Formula & Theory & Remark & Result \\
\hline
cyclo[C(CH$_2$CH$_3$)(O)CHCHCHCH](ad) → C5H4Et(ad) + O(ad) on ruthenium (0001) & harmonic transition-state theory on r2SCAN+rVV10//rev-vdW-DF2 & the same calculation in rev-vdW-DF2 missed its lab check on barriers & log10 of the forward rate constant in s⁻¹ at 200 °C 11.8; log10 of the forward rate constant in s⁻¹ at 300 °C 12.0; log10 of the forward rate constant in s⁻¹ at 400 °C 12.2; 300 °C reverse rate constant per site at unit coverages, log10(k/s⁻¹) -3.3 \\
the reaction CO* → C* + O* on Mo(321) & harmonic transition-state theory on r2SCAN+rVV10//rev-vdW-DF2 & the same calculation in rev-vdW-DF2 missed its lab check on barriers & log10 of the forward rate constant in s⁻¹ at 200 °C 6.8; log10 of the forward rate constant in s⁻¹ at 300 °C 7.8; log10 of the forward rate constant in s⁻¹ at 400 °C 8.5; 300 °C reverse rate constant per site at unit coverages, log10(k/s⁻¹) -4.8; log10 of the reaction probability per incident gas molecule at 300 °C 0.0 \\